Computed values

According to TM, TaNiSi (F$\bar{4}$3m) has a density of states within about 0.2 eV of the Fermi energy of 0.705 states/eV per atom and an average electron speed at the Fermi level of 3.933 10⁵ m/s.

According to SOGGA, LiNaHgF$_{6}$ (P312) has a density of states within about 0.2 eV of the Fermi energy of 0.895 states/eV per atom.